crystal & functional & remark & formation energy when neutral (from N2 gas) [eV] \\
\hline
single N adatom on a freestanding 1T-HfSe$_{2}$ monolayer & r2SCAN+rVV10 & the same atoms are lower as another defect; not checked against measurements & 3.13 \\